cubic yttrium oxide (Ia-3, #206), N(O)-Si(Y) associate, charge +4, C1 symmetry, local vibrational mode: the 3rd highest of 6 by DFT-r2SCAN -> share of the mode's kinetic energy (on the defect's Si) 0.39, share of the mode's kinetic energy (on an O 1.63 Å from the defect's Si) 0.26, share of the mode's kinetic energy (on an O 1.65 Å from the defect's Si) 0.18, share of the mode's kinetic energy (on an O 1.62 Å from the defect's Si) 0.15, angle of the motion from a ⟨110⟩ direction (for the defect's Si) 16 degrees
wurtzite GaN (P63mc), interstitial Li, charge +1, C3v symmetry, local vibrational mode: the 2nd highest of 2, in a phonon gap by DFT-r2SCAN -> share of the mode's kinetic energy (on the defect's Li) 0.78, share of the mode's kinetic energy (on a Ga 2.32 Å from the defect's Li, the higher in share of 2 such) 0.03, share of the mode's kinetic energy (on a Ga 2.32 Å from the defect's Li, the lower in share of 2 such) 0.03, share of the mode's kinetic energy (on a Ga 2.31 Å from the defect's Li) 0.02, angle of the motion from the c axis (for the defect's Li) 2 degrees
zinc-blende indium phosphide, P(In)-Se(P) associate, charge +1, C3v symmetry, local vibrational mode: the 2nd highest of 5 by DFT-r2SCAN (remark: may lie within the host's longitudinal optical band) -> share of the mode's kinetic energy (on the defect's P) 0.23, share of the mode's kinetic energy (on a P 2.27 Å from the defect's P, the highest in share of 3 such) 0.21, share of the mode's kinetic energy (on a P 2.27 Å from the defect's P, the 2nd highest in share of 3 such) 0.19, share of the mode's kinetic energy (on a P 2.27 Å from the defect's P, the 3rd highest in share of 3 such) 0.18, angle of the motion from a ⟨111⟩ direction (for the defect's P) 3 degrees
monoclinic hafnium oxide, Si(Hf)-W(Hf) associate, charge +1, C1 symmetry, local vibrational mode: the highest of 2, mainly a stretch of O-Si by DFT-r2SCAN -> share of the mode's kinetic energy (on an O 1.64 Å from the defect's Si) 0.73, share of the mode's kinetic energy (on the defect's Si) 0.19, share of the mode's kinetic energy (on an O 1.71 Å from the defect's Si) 0.04
4H-silicon carbide (P63mc, #186), Mg(Si)-S(C) associate, 4H polytype, charge +1, C3v symmetry, local vibrational mode: the 2nd highest of 2, mostly of atoms other than the defect's Mg, in a phonon gap by DFT-r2SCAN -> share of the mode's kinetic energy (on a C 2.07 Å from the defect's Mg) 0.43, share of the mode's kinetic energy (on a C 2.57 Å from the defect's Mg) 0.17, share of the mode's kinetic energy (on a C 2.04 Å from the defect's Mg) 0.07, share of the mode's kinetic energy (on a C 2.02 Å from the defect's Mg) 0.04
wurtzite aluminum nitride, Ge(Al)-N(i) associate, charge -2, Cs symmetry, local vibrational mode: the 2nd highest of 2 by DFT-r2SCAN (remark: may lie within the host's longitudinal optical band) -> share of the mode's kinetic energy (on the defect's N) 0.44, share of the mode's kinetic energy (on an N 2.46 Å from the defect's N, the higher in share of 2 such) 0.18, share of the mode's kinetic energy (on an N 2.46 Å from the defect's N, the lower in share of 2 such) 0.17, share of the mode's kinetic energy (on an N 2.38 Å from the defect's N) 0.04, share of the mode's kinetic energy (on a Ge 1.77 Å from the defect's N) 0.03, angle of the motion from the c axis (for the defect's N) 40 degrees
rhombohedral LaAlO3 (R-3c), Sr on La's site next to interstitial H, charge 0, C1 symmetry, local vibrational mode: the 2nd highest of 3, a bend or wag of H across its bond to O by DFT-r2SCAN -> share of the mode's kinetic energy (on the defect's H) 0.97, angle of the motion from the c axis (for the defect's H) 47 degrees